First-principles data

1. Mo₄ZrHf in F4̄3m, W_Mo defect, 25% W doping: GGA-PBE density of states within about 0.4 eV of the Fermi energy 0.561 states/eV per atom
2. Al₃NiPt in P3m1: GGA-PBE unit cell dimension a 4.147 Å, c lattice constant 5.087 Å, volumetric mass density 7.337 g cm⁻³, average nearest-neighbor distance 2.490 Å, smallest interatomic separation 2.461 Å